Calculated properties

HISS predicts that substitutional cobalt on the hafnium site in monoclinic HfO$_{2}$ (total spin moment of 4 μB in the +1 charge state and 5 μB in the 0 charge state, with a metastable structure in the +1 charge state) (remark: the same atoms are lower as another defect; may be a broken-symmetry spin state; from an extrapolated curve; such values missed their lab check) has an E$_{rel}$ (q = +1, from the q = 0 geometry) of 1.30 eV and a S (q = +1, from the q = 0 geometry) of 42.
DFT-HSE06 predicts that P on O's site in alpha-quartz SiO2 (P3221) (net spin 2 μB at charge +1 and 1 μB at charge 0) (remark: the spin is unsure; such values missed their lab check) has an E$_{rel}$ (q = +1, from the q = 0 geometry) of 1.20 eV, a S (q = +1, from the q = 0 geometry) of 32, an effective phonon energy at charge +1, +1/0 configuration coordinate of 30 meV, an E$_{rel}$ (q = 0, from the q = +1 geometry) of 1.30 eV, a S (q = 0, from the q = +1 geometry) of 33 and an effective phonon energy at charge 0, +1/0 configuration coordinate of 32 meV.